Simulation summary

one hydrogen atom introduced into the amorphous Ir45Ta55 structure, in one cell, at the highest saddle of the easiest endless path, with nearby atoms Ta 1.80, Ta 1.80, Ta 1.83 Å away, without zero-point energy by RPBE on rescaled r2SCAN geometries (remark: the same calculation in r2SCAN missed its lab check on diffusion barriers; for H in metallic glasses such barriers are mostly above the measured ones; a learned potential made the glass) => overall activation barrier per atom for permeation from H2 in the gas phase 0.62 eV, diffusion activation energy 0.82 eV
AlH(hfac)* → AlH* + hfac* on the Ru(0001) surface, hfac: hexafluoroacetylacetonate by rev-vdW-DF2 (remark: this method missed its lab check) => activation energy from the adsorbed reactant 1.24 eV
MoO2Cl2* → MoOCl2* + O* on Mo(321) by r2SCAN+rVV10//rev-vdW-DF2 (remark: the same calculation in rev-vdW-DF2 missed its lab check; it probably has a faster way to split) => activation energy from the adsorbed reactant 0.25 eV, transition-state energy referenced to the vapor-phase reactant -6.57 eV
amorphous In-Ga-Zn-O (In:Ga:Zn = 3:2:1), In atom (bonded to 5 O; 3.75 Å from the defect) at interstitial H (charge -1; as a hydroxyl; nearest metals In at 2.6 Å, In at 2.7 Å, In at 2.9 Å, In at 2.9 Å and Ga at 3.2 Å) by HSE06 on r2SCAN geometries (remark: such values missed their lab check, which had only other elements; a learned potential made the glass; it may ionize in a larger cell; metals trap two of the electrons, and in HSE06 such forms are almost never as stable as charge +1) => ¹¹⁵In NMR quadrupolar coupling parameter C_Q -363 MHz
isolated P⁰–Hg⁰ atom pair, lowest electronic state found, relative to the separate atoms by scalar-relativistic CCSD(T) (remark: not checked against measurements) => interatomic potential at 1.1 Å 88.14 eV, interatomic potential at 1.2 Å 57.01 eV, interatomic potential at 1.3 Å 37.29 eV, interatomic potential at 1.4 Å 24.49 eV, interatomic potential at 1.5 Å 16.05 eV, interatomic potential at 1.6 Å 10.45 eV
germanium-doped ZrO2, monoclinic P21/c polymorph, 6.25% cation-site doping, clamped to the polar phase's (001) plane at +2% biaxial strain, in its own lowest orientation, one quasi-random Zr30Ge2O64 cell by r2SCAN+rVV10 => β 98.8 degrees, unit-cell volume per cation site 35.11 Å3, mean of the two in-plane normal stresses (positive in tension) 1.5 GPa
isolated Ni⁰–Kr⁰ atom pair, lowest electronic state found, relative to the separate atoms by scalar-relativistic ωB97M-V (remark: not checked against measurements) => interatomic potential at 0.6 Å 904.2 eV, interatomic potential at 0.7 Å 529.4 eV, interatomic potential at 0.8 Å 300.1 eV, interatomic potential at 0.9 Å 174.2 eV, interatomic potential at 1 Å 105.2 eV, interatomic potential at 1.1 Å 65.41 eV
gaseous RhI4, name: rhodium tetraiodide by r2SCAN-D4//ωB97X-D3(BJ) (remark: not checked against measurements; a ground state's spin is unsure) => adiabatic ionisation potential (AIP) for forming the rearranged cation 9.04 eV, adiabatic EA 3.61 eV
5-atom Rh cluster on α-cristobalite SiO2(101) at 4.9 Cl nm⁻², unreacted with the surface by r2SCAN+rVV10 (remark: this method missed its lab check; may include a change of the surface itself; rests on an intact structure that is metastable against reacting with the surface; the flat form isn't level) => energy of the heaped or upright form less the flat-lying form -1.86 eV
rearranged F-bearing amorphous HfO2 surface in which 3.3 O atoms per nm² have each been replaced by 2 F, reaction O(surface) + 2 HF(g) → 2 F(surface) + H2O(g), 1.20 nm² cell by r2SCAN+rVV10 (remark: not checked against measurements; a rebuilt layer, which a real surface needn't reach; one patch of a glass that a learned potential made; the slab may be too thin) => average reaction energy from zero to this coverage -1.69 eV, ΔE_r averaged over the coverage interval starting at 2.5 nm⁻² and ending at this coverage -1.70 eV
interstitially incorporated Ru in amorphous Zr2Al2O7, charge +2, Fermi level at mid-gap, mean over cells' lowest sites by r2SCAN+rVV10 on r2SCAN geometries (remark: not checked against measurements; a learned potential made the glass; the glass settled further in some cells) => incorporation energy with respect to bulk Ru 2.48 eV, solution energy referenced to the isolated Ru atom -4.19 eV
C at the Σ5 (210)[001] symmetric tilt grain boundary of Cu (fcc), interstitial, 3.5 solute atoms per nm² by LAK + Landauer transport (remark: the same calculation in r2SCAN missed its lab check on pure metals' clean boundaries) => solute-induced increase in specific grain boundary resistance 0.273 fΩ m², RA 0.419 fΩ m², R̄ 32.6 %, area-normalized Landauer conductance 0.7780 ×10¹⁵ S/m²
Si(100)-2×1 fully covered by H–Si–Si–NH2 dimers with the same orientation along the row, aniline adsorbed, 1.18 nm² cell by r2SCAN+rVV10 => shortest hydrogen–nitrogen distance, from the molecule to the surface 2.38 Å
β-Si3N4(0001) with 6.0 NH2 and 6.0 NH per nm², etch step (*N)2(*NH)HfF + HF(g) + H2O(g) → (*N)2HfF2···*NH2 + H2O(g) (HF adding across the Hf-N back bond (to *NH), with H2O as the proton's relay; Hf in place of the reacting Si atom; the site also has a dative bond to *NH), 1.50 nm² cell by RPBE//r2SCAN+rVV10 (remark: not checked against measurements) => combined adsorption energy E_ads of both molecules in the pre-reaction complex (negative if favourable) -0.26 eV, E(separated products) − E(separated reactants) -1.02 eV, energy change on forming the adsorbed products from the separated reactants -0.77 eV, desorption energy E_des of the volatile product -0.25 eV
SrHfO3 (perovskite, 8 f.u. cell, 1 Nb in place of Hf, 1 N in place of O), lowest arrangement found, stress-free, space group P1, pseudocubic axes a ≤ b ≤ c, single domain at 0 K and fixed strain by r2SCAN+rVV10 with PBEsol's Born charges and ε∞ (remark: not checked against measurements; the cell is polar, so this may be a frozen ferroelectric's response) => a-axis relative permittivity between −1 and +1 MV/cm 32.1, induced polarization along the a axis at E = 1 MV/cm 2.75 μC/cm², W_st (1 MV/cm, E ∥ a) 1.37 J/cm³
substitutional Y_Hf defect at the (100) 180° domain wall of Pca2_1 HfO2, with the tetragonal pattern reversed and the polar layers in register, charge -1, defect at (0, 0, 0) of the non-polar parent's cell, one defect per 51 Å² of wall by r2SCAN+rVV10 (remark: not checked against measurements; uncorrected for its images' field, which can attract the wall) => binding energy of the defect to the domain wall, positive for attraction 0.146 eV, magnitude of the defect energy difference between the two domains 0.002 eV
gas-phase reaction cyclo[CH(CH(CH3)2)CH2CH2CH(CH3)CH2CH2] → cyclo[CH(CH3)CH2CH2CHCH2CH2] + CH3CHCH3 by r2SCAN+rVV10//PBE0-D3(BJ) (remark: not checked against measurements) => reaction enthalpy Δ_rH at T = 298 K 302.1 kJ mol⁻¹
substitutional nitrogen impurity (N_O) in an amorphous oxide of In and Zn in the atomic ratio 1:1, mean over sites by DFT-HSE06 (remark: a learned potential made the glass; not checked against measurements, and a related check on crystals missed; a single hole may be bound too weakly) => correlation energy U -0.02 eV
atomic I adsorbed on Rh(111) by r2SCAN+rVV10//rev-vdW-DF2 (remark: the same calculation in rev-vdW-DF2 missed its lab check on binding energies; the slab's lower magnetic state isn't used) => ΔG_ads (harmonic approximation, 200 °C, 10 Pa) -2.60 eV, ΔG_ads (harmonic approximation, 300 °C, 10 Pa) -2.39 eV, ΔG_ads (harmonic approximation, 400 °C, 10 Pa) -2.19 eV
interstitial H in amorphous In-Ga-Zn oxide (In:Ga:Zn = 5:1:3), mean over sites by DD-PBE0 (remark: a learned potential made the glass; not checked against measurements; leaves out levels buried in the valence band, so may be too shallow; some of its traps are shallow in r2SCAN, and may ionise in a larger cell) => filled Kohn-Sham defect level relative to the conduction band minimum (charge -1, as a hydroxyl beside two trapped electrons) -1.19 eV
gaseous Ta(NEt2)3, name: tris(diethylamido)tantalum by ωB97X-D3(BJ) => zero-point energy correction 11.394 eV
indium monophosphide (InP), carbon replacing indium (C_In), charge +1, no free-carrier scattering, 1e20 defects/cm³ by r2SCAN + T-matrix and Boltzmann transport (remark: this method missed its lab check on dopants that give free carriers; the defect's scattering is probably a little low) => lattice thermal conductivity at 300 K with a boundary scattering length of 20 nm 3.46 W/mK, lattice thermal conductivity at 300 K with a boundary scattering length of 100 nm 7.15 W/mK, lattice thermal conductivity at 300 K with a boundary scattering length of 1000 nm 14.3 W/mK
HCl(ads) + O(ads) → OH(ads) + Cl(ads) on Al/Ni-terminated NiAl(110) by optB88-vdW//rev-vdW-DF2 (remark: not checked against measurements) => ΔE of reaction with adsorbates at infinite separation -0.67 eV
gas-phase ion-pair formation e⁻ + GaH(NMe2)2 → GaH(NMe2)⁺ + NMe2⁻ + e⁻ by PBE0-D3(BJ)//ωB97X-D3(BJ) (remark: not checked against measurements) => reaction threshold energy from thermochemistry at 0 K 9.23 eV
orthorhombic Pca2_1 HfO2:Ce with Ce on 6.25% of cation sites and the dopants put into adjacent cation planes in turn, the planes normal to the polar phase's c axis, stress-free, Hf30Ce2O64 cell, lowest unconstrained path found for polarization reversal in 32 formula units by r2SCAN+rVV10 => volume per cation site (TS) 33.40 Å3, theoretical band-gap energy (at the transition state) 2.39 eV
the gas-phase dissociation In(OMe)3⁺ → In(OMe)2⁺ + OCH3 by ωB97M-V//ωB97X-D3(BJ) (remark: not checked against measurements) => ΔE_diss(0 K) 1.29 eV
gaseous NHEt⁺, singlet, rearranged, cation of: ethylaminyl radical by ωB97X-D3(BJ) => minimum internuclear distance r_min(C–H) 1.089 Å, C–C distance 1.469 Å, minimum internuclear distance r_min(C–N) 1.282 Å, minimum internuclear distance r_min(N–H) 1.015 Å
gas-phase reaction Ti(N(CH3)2)2Cl2 → Ti(N(CH3)2)2Cl + Cl by r2SCAN-D4//PBE0-D3(BJ) (remark: not checked against measurements) => reaction enthalpy Δ_rH at T = 298 K 461.6 kJ mol⁻¹
Al (Fm-3m), cleavage through a sheet of P on Al sites in the (111) plane, 3.63 P per nm² or 1 per 4 primitive cells of the plane, neutral cell, cut between atomic planes 2.30 Å apart by r2SCAN+rVV10 on r2SCAN geometries (remark: not checked against measurements) => rigid ΔW_sep per P atom (doped minus pure crystal) -0.33 eV, rigid-block cohesive strength estimated at the separation of maximum traction in r2SCAN 12.2 GPa, estimated change in peak cohesive stress (σ_max − σ_max,pure)/σ_max,pure at the r2SCAN peak-traction opening -12.9 %
gaseous OCH2CF3⁻, singlet, anion of: 2,2,2-trifluoroethoxyl radical by ωB97X-D3(BJ) => C–O bond length 1.324 Å, C–H bond length 1.129 Å, C–C distance 1.542 Å, shortest C–F bond distance 1.356 Å, longest C–F bond distance 1.376 Å
hydroxylated monoclinic ZrO2(-111) surface (4.5 bridging OH/nm²), surface O atom (bonded to Zr, and to Hf of the adsorbate; accepting an H bond from O; 0.4 Å above the adsorbate-free surface's top heavy atom) beside the adsorbed product of the step O-H* + Hf(NEtMe)4 → O-Hf(NEtMe)3* + HNEtMe, coverage 0.75 per nm² by HSE06 ΔSCF on r2SCAN+rVV10 geometries (remark: its lab check passed, but had no case like this; the product may have lower forms) => E_B(O 1s) (adsorbate-free surface E_vac = 0, calibrated to one experimental line) 534.37 eV, O 1s CLS relative to the substrate component -0.26 eV
rearranged bare (010)-oriented beta-Ga2O3 surface that has adsorbed 7.3 × 10¹⁴ HF molecules/cm², removal of one surface atom as GaF3(g), 1.37 nm² cell by RPBE//r2SCAN+rVV10 (remark: not checked against measurements; a rebuilt layer, which a real surface needn't reach; an upper bound) => E_rem, lowest value among the sites found, any ligands sourced from the surface 2.13 eV